Calculated properties

| formula | system | theory | remark | result |
|---|---|---|---|---|
| a-SiO2 terminated by OH at an areal density of 4.1 nm⁻² | band of the O-H stretch of hydrogen-bonded OH bonded to Si (the lower in wavenumber of 2 such; one mode per cell) at the reacting site before the step (O)2Hf(NEtMe)2* + H2O → (O)2Hf(NEtMe)(OH)* + HNEtMe (earlier: Hf(NEtMe)4 binds at O-H and loses NEtMe as HNEtMe, then the grafted group loses NEtMe as HNEtMe to another O-H), supercell cross-section 1.5 nm² | r2SCAN+rVV10 | such values missed their lab check in r2SCAN+rVV10; one small patch, and a learned potential made the glass | harmonic wavenumber 3482 1/cm; vibrational wavenumber in the harmonic approximation with hydrogen exchanged for deuterium 2540 1/cm |
| amorphous InGaZnO4 with 6.9 OH per nm² | band of the umbrella of CH3 bonded to Ga (one mode per cell) at the reacting site after the step O-GaMe2* + H2O → O-GaMe(OH)* + CH4 (earlier: GaMe3 binds at O-H and loses Me as CH4), 1.2 nm² cell | DFT (PBEsol) | such values missed their lab check in r2SCAN+rVV10; one small patch, and a learned potential made the glass; the product may have lower forms | harmonic wavenumber 1169 1/cm |
| clean Ru(0001) surface | band of the symmetric Ru-N stretch of N bonded to two C and two Ru (mixed with the motion of the slab's own bonds; one mode per cell) at the reacting site before the step NMe2* → NMe* + CH3* (earlier: NMe2 is adsorbed alone), supercell cross-section 1.0 nm² | DFT (PBEsol) | such values missed their lab check in r2SCAN+rVV10 | harmonic wavenumber 316 1/cm |
| Si(001)-2×1 surface without adsorbates | band of the antisymmetric deformation of SnH3 bonded to Ge (2 modes per cell) at the reacting site after the step SnH4(g) → SnH3* + H* (at neighbouring atoms of two dimers in one row (bare Ge and bare Ge)), supercell cross-section 2.4 nm² | r2SCAN+rVV10 | the product may have lower forms | intensity-weighted mean harmonic frequency 708 1/cm; vibrational wavenumber in the harmonic approximation with hydrogen exchanged for deuterium 502 1/cm |
| (0001)-oriented β-Si3N4 with 6.0 NH2 and 6.0 NH surface species per nm² | band of the antisymmetric N-H stretch of hydrogen-bonded NH2 bonded to Si (mixed with the antisymmetric N-H stretch of weakly hydrogen-bonded NH2 bonded to Si; one mode per cell) at the reacting site after the step Ru(dmbd)(CO)3 → Ru(dmbd)(CO)2* + CO (dmbd = 2,3-dimethylbutadiene), supercell cross-section 1.5 nm² | DFT (PBEsol) | such values missed their lab check in r2SCAN+rVV10; the product may have lower forms | harmonic wavenumber 3498 1/cm |
| clean W(110) surface | band of the bend of CH bonded to two C and three W (mixed with the skeletal bend at CH bonded to two C and three W; bend of CH bonded to two C and two W; the 3rd highest in wavenumber of 3 such; one mode per cell) at the reacting site after the step RuCp2 → Ru(C5H5)* + C5H5*, supercell cross-section 1.1 nm² | rev-vdW-DF2 | such values missed their lab check in r2SCAN+rVV10; the product may have lower forms | harmonic wavenumber 727 1/cm |
| AlN(10-10) surface with each top-layer Al capped by one NH2 and each top-layer N by one H | band of the wag of NH2 bonded to Al (mixed with the rock of NH2 bonded to Al; the higher in wavenumber of 2 such; 3 modes per cell) at the reacting site after the step N-H* + MoO2Cl2 → N-MoO2Cl* + HCl, supercell cross-section 0.9 nm² | rev-vdW-DF2 | the product may have lower forms | intensity-weighted mean harmonic frequency 678 1/cm |
| cubic AsGa | defect pair of N incorporated on the As sublattice and a Ga-on-As antisite (N_As–Ga_As), charge -1, Cs symmetry, local vibrational mode: the 2nd highest of 3 | HSE06 at r2SCAN's lattice | the cell may be too small | harmonic frequency calculated in the 64-atom host supercell with one k-point 458 1/cm |